Simulation summary

crystal	symmetry	system	theory	remark	result
palladium at the Σ9 (221)[1-10] symmetric tilt grain boundary in fcc copper	-	preferred segregation site, areal solute density 1/0.77 nm⁻²	r²SCAN	-	closest Pd-Cu separation at the solute atom 2.53 Å; q_Bader of the Pd solute -0.40 e; atomic volume of the Pd solute (Voronoi) 12.9 Å3
the gas-phase ion-pair formation e⁻ + CHF2CF2CHF2 → CHF2CFCHF2⁺ + F⁻ + e⁻	-	parent molecule: 1,1,2,2,3,3-hexafluoropropane	B2GP-PLYP-D3(BJ)//ωB97X-D3(BJ)	not checked against measurements	thermodynamic energy threshold E_thr at 0 K 10.99 eV
isolated Kr⁰–Tl⁰ atom pair	-	zero of energy at infinitely separated atoms, lowest electronic state obtained	scalar-relativistic ωB97M-V	not checked against measurements	two-body interaction energy at 0.8 Å separation 668.3 eV; two-body interaction energy at 0.9 Å separation 414.2 eV; two-body interaction energy at 1 Å separation 261.9 eV
polar orthorhombic (Pca2_1) Hf0.5Zr0.5O2, Mo on 12.5% of cation sites, compensating cation vacancies on 6.25% of cation sites	-	σ = 0, Zr14Hf12Mo4O64 SQS (one configuration), monodomain, direction 1 = longest axis, direction 3 = +P defined from the fluorite structure	PBEsol	not checked against measurements; uncertain, as one strain is very soft	piezoelectric tensor component d31 -8.6 pm/V; piezoelectric tensor component d32 -0.2 pm/V; piezoelectric tensor component d15 -7.4 pm/V; piezoelectric tensor component d24 7.9 pm/V
amorphous InGaZnO_x (In/Ga/Zn molar ratio 4/1/1)	-	O atom (of a hydroxyl; neighbours Zn at 2.08 Å (which has 4 O), In at 2.17 Å (5 O), In at 2.31 Å (5 O); H at 1.009 Å; 1.01 Å from the defect) at interstitial H (charge +1; as a hydroxyl; nearest metals Zn at 2.4 Å, In at 2.5 Å, In at 2.6 Å, In at 2.7 Å and In at 2.7 Å), broadened by 1 eV, energy scale aligned to the experimental peak of ZnO	r2SCAN with a full core hole	not checked against measurements; a learned potential made the glass	peak absorption cross section at the oxygen K edge (1st peak out of 2) 0.59 Mb; σ_peak (O K-edge, 2nd of 2 peaks) 1.53 Mb
amorphous HfO2 with 6.7×10¹⁴ OH/cm²	-	MoCl5 adsorbed on a full inhibitor layer of 3-hexyne (bound by hexyne + H* → C6H11*; 2.5 per nm²), less one molecule per cell,, slab cell with a surface area of 1.19 nm²	optB88-vdW//r2SCAN+rVV10	not checked against measurements; one patch of a glass that a learned potential made	non-dissociative adsorption energy (negative if bound) -1.49 eV
methylated amorphous SiO2 as a model for SiOCH, with 2.8 Si–CH3 nm⁻² and 1.4 OH nm⁻²	-	bis(cyclopentadienyl)ruthenium adsorbed on a full inhibitor layer of acetic acid (bound by AcOH + OH* → C2H3O2* + H2O; 0.7 per nm²), slab cell with a surface area of 1.45 nm²	optB88-vdW//r2SCAN+rVV10	not checked against measurements; one patch of a glass that a learned potential made; the slab may have a lower form	non-dissociative adsorption energy (negative if bound) -0.73 eV
bare Ru(0001)	-	band of the rock of CH3 bonded to Si (mixed with the rock of CH3 bonded to Ru and Si; one mode per cell) at the reacting site before the step Cl* + SiMe3* → SiMe3Cl (earlier: SiMe3Cl dissociates at its bond to Cl), 1.0 nm² cell	PBEsol	such values missed their lab check in r2SCAN+rVV10	harmonic frequency 784 cm-1
the reaction MoO(OH)* + H* → MoO* + H2O* on Si-terminated tetragonal MoSi2(112)	-	-	r2SCAN+rVV10//rev-vdW-DF2	the same calculation in rev-vdW-DF2 missed its lab check; the saddle is only one stage's, and another may be higher; DFT didn't follow the whole path	activation energy relative to the separately adsorbed reactants 1.67 eV
4H-SiC	-	arsenic at an interstitial site	r2SCAN with HSE06 band edges	a lower state may be missing; the guest may have taken a host atom's site; the host's gap may be too narrow	double donor level (2+/+) above Ev 1.50 eV; double donor level (2+/+) below Ec 1.64 eV; donor level (+/0) above Ev 1.91 eV; donor level (+/0) below Ec 1.22 eV; acceptor level (0/-) above Ev 2.83 eV; acceptor level (0/-) below Ec 0.30 eV
amorphous InGaZnO4 (cooled at 270 K/ps)	-	In atom (bonded to 6 O; 2.33 Å from the defect) at an O vacancy holding two H (charge +2; as one H on metal and a hydroxyl; the missing O was bonded to 1 In, 1 Ga and 2 Zn; nearest metals Ga at 1.8 Å, Zn at 2.1 Å, In at 2.3 Å, Zn at 2.5 Å and Zn at 3.3 Å)	r²SCAN	such values missed their lab check, which had only other elements; a learned potential made the glass	¹¹⁵In quadrupole coupling C_Q (eQV_zz/h) 191 MHz; EFG asymmetry parameter η 0.21
monoclinic ZrO2	P21/c	Ge on Zr's site, net spin 0 μB at charge 0 and 1 μB at charge -1	DD-r2SCAN	one charge is never the lowest (negative U); the host also self-traps holes; from an extrapolated curve; such barriers missed their lab check, and real ones can be far lower	ΔEb for h⁺ capture (Marcus), initial charge state -1 0.75 eV
amorphous InGaZnO_x (In/Ga/Zn molar ratio 4/2/3)	-	O atom (bonded to 1 In and 3 Zn at 1.96 to 2.18 Å), quenched, defect-free, sample ID 6	LAK on r2SCAN geometries	such values missed their lab check; a learned potential made the glass	oxygen-17 quadrupolar coupling C_Q 1.31 MHz
O-vacancy defect near the interface of an amorphous Al2O3 film on amorphous In3GaZn2O8	-	with the Fermi level at the a-In3GaZn2O8 VBM and O2 molecules as reference state, 4.2 Å into a-Al2O3 from interface 1, 3 aluminum neighbors	r²SCAN	one site in one model; not converged with the cell's size; a lower structure may be missing; not checked against measurements	defect formation energy in charge state +2 1.09 eV
Ir(111), with a quarter layer of O in fcc hollows (2×2)	-	C atom (in C10H9Ru; bonded to 2 C and Ru, and to Ir of the surface) of the adsorbed product of the step RuCp2 → C10H9Ru* + H* (RuCp2 dissociates at a C-H bond of a ring), coverage 0.98 per nm²	r2SCAN ΔSCF on r2SCAN+rVV10 geometries	its lab check passed, but had no case like this; the product may have lower forms	C 1s binding energy (referenced to the Fermi level, calibrated to one measured line) 283.58 eV
aqueous-phase conversion of [MoO3(H3SiO4)]⁻ to [MoO3(H2SiO4)]²⁻ with release of H⁺	-	ligand, in any protonation state: silicate	LC-ωPBE-D3(BJ)/SMD//B3LYP-D4 with no outer waters and a literature proton hydration energy	the same calculation in ωB97M-V/SMD missed its lab check; the method's mean absolute error on like measurements is 4.1 log units	−log Ka at 25 °C 16.1